Computed values

Crystal; Space group; System; Functional; Remark; Result
AuAgIn intermetallic; P3m1; neutral point defect V_Au (site 4 of 4), 48-atom supercell, referenced to the pure elements; PET-OMat-S (machine-learned potential); -; formation energy E_f 0.32 eV
thallium mercury bromide Tl2HgBr4; C2/m; (001) facet, 7.4 Å thick; PET-MAD-S 1.6 (machine-learned potential); -; E_surf 0.08 J m⁻²
VFe2Ni intermetallic; P4/mmm; neutral point defect H_i, cell size N_atoms = 32; DFT (r2SCAN); doubtful; maximum change in position of a host atom 0.037 Å
lithium lutetium nickel germanide LiLuNiGe; F-43m; -; PET-OMat-S (machine-learned potential); -; bulk modulus B 93 GPa
barium zinc oxide BaZnO2; Pna2_1; (100) facet, 12.6 Å thick; optB88-vdW; -; CBM depth below vacuum 1.34 eV
HgCN2; P2_1/c; point defect Cd_Hg, 1 of 8 replaced; DD-PBE0+SOC; -; "calculated max. energy gap near E_F 3.541 eV; calculated electronic gap between occupied and empty levels 3.541 eV"
SrPdSn3; I4mm; -; DFT (r2SCAN); -; density of states N(E) averaged over approximately E_F ± 0.4 eV 0.312 states/eV per atom
ZnTiO3; P-1; (100) surface, 9.9 Å film; hybrid DFT (HSE06); -; "⟨d_NN⟩ 1.823 Å; geometric slab thickness excluding atomic radii 8.555 Å; shortest interatomic distance d_min 1.745 Å"
Ca3Mn2O7; Cmc21; H substituting for O (site 3 of 4), 1 in 28; DFT-PBEsol; "not the ground state; doubtful: the moment doesn't fit the electron count, so bands are partly filled on this k-mesh"; calculated electronic gap between occupied and empty levels 0.000 eV
Ba4CaAl5Sn intermetallic; P-6m2; point defect Zn_Sn, 1 of 4 replaced; r²SCAN+rVV10; -; substitutional energy 2.29 eV
Zr3Pd2In intermetallic; P4/mmm; (110) facet, 8.9 Å thick; r²SCAN+rVV10; -; E_surf 1.64 J m⁻²
(100) ordered Ta0.5Nb1.5C surface; Pmn2_1; 9.2 Å thick; DFT-PBEsol; -; E_surf 3.47 J m⁻²
copper indium antimonide Cu2In2Sb; C2/m; (100) facet, 8.6 Å thick; DFT (r2SCAN); -; density of states N(E) averaged over approximately E_F ± 0.2 eV 0.491 states/eV per atom
Co2TeO3Cl2; P2_1/m; free-standing 2D crystal, 2 monolayers; HISS; -; E_vac − E_VBM 8.74 eV
cesium potassium molybdenum fluoride Cs2KMoF6; Fm-3m; -; r²SCAN+D3(BJ)-ATM; -; maximum atom-resolved spin moment 1.968 Bohr magnetons
(11-20) Pb3Sn2Se4Te surface; R3m; 8.6 Å thick; r²SCAN+rVV10; -; CBM depth below vacuum 3.60 eV
Ag2HgSI2; Cmc2_1; -; DFT-PBEsol; -; "Hill shear modulus 7.09 GPa; Hill-averaged Young's modulus 19.77 GPa; Poisson's ratio (Voigt–Reuss–Hill average) 0.393; isotropic aggregate V_P 2.500 km s⁻¹; transverse acoustic velocity v_T in polycrystalline form 1.049 km s⁻¹; Debye characteristic temperature from elastic data 113.5 K"
yttrium gallium nitride Y4Ga2N; I4/mmm; -; PET-OMat-S (machine-learned potential); -; heat of formation -0.85 eV atom⁻¹
niobium molybdenum silicide NbMoSi; Pnma; (001) facet, 8.0 Å thick; HSE12s; -; density of states N(E) averaged over approximately E_F ± 0.2 eV 0.575 states/eV per atom
(100) AuAsO3 surface; C2/m; 7.3 Å thick; DFT (LDA); -; electron work function 5.95 eV
hafnium molybdenum silicide Hf5MoSi4; P4/m; -; vdW-DF-C09; doubtful: it includes the strain energy of another functional's geometry; heat of formation -0.82 eV atom⁻¹
Fe3CoNi intermetallic; P4mm; (110) facet, 6.9 Å thick; HISS; -; calculated bandgap 0.00 eV
ordered Ta0.6Nb0.4C; Immm; -; r²SCAN+rVV10; -; heat of formation -0.74 eV atom⁻¹
(010) NaHClBr surface; Cm; 4.4 Å thick; DFT (r2SCAN); -; CBM depth below vacuum 1.78 eV
Cd3ZnSn2O8; Pm; neutral Sn vacancy (site 1 of 2), 28-atom cell; DFT (r2SCAN); -; "total magnetization of the cell 4 Bohr magnetons; maximum atom-resolved spin moment 0.787 Bohr magnetons"
Ti2Co2NiSi4; P-3m1; (11-20) surface, 3.8 Å film; hybrid DFT (HSE06); doubtful: it includes the strain energy of another functional's geometry; E_surf 1.87 J m⁻²
InGa2AlO6; R-3; (11-20) surface, 10.3 Å film; SevenNet-l3i5 (machine-learned potential); -; E_surf 1.05 J m⁻²
iron zinc indium germanide Fe12ZnInGe2; I4/mmm; -; DFT-PBEsol; -; magnetic moment per atom 1.72 μB per atom
cesium mercury gallium selenide CsHg2GaSe4; -; (001)-oriented film, ≈9-Å-thick layer with the outermost Hg substituted by Cd, indices in the ordered crystal's lattice basis; HISS; -; calculated smallest direct gap 3.008 eV
(010) Ca2CrSbO6 surface; P2_1/c; 8.3 Å thick; DFT (r2SCAN); -; electron work function 4.84 eV
Sc3GaN4; C2/m; Si substituting for Ga, 1 in 4; DFT-PBEsol; -; substitutional energy -0.61 eV
ordered In0.2Al0.8P0.8As0.2; Imm2; -; DFT-PBEsol; doubtful; direction-averaged hole mass m_h (harmonic mean) 0.327 m₀